formula	system	theory	remark	+1/0 transition energy above the valence-band top of single-layer MoS2 [eV]
O vacancy near the interface between amorphous Al2O3 and monolayer MoS2, Al2O3 on top	site in the amorphous Al2O3 film, 5.3 Å off interface 2, CN = 3 (Al)	TASK	one site in one model; one charge is only metastable; the same calculation in HSE06 missed its lab check	2.03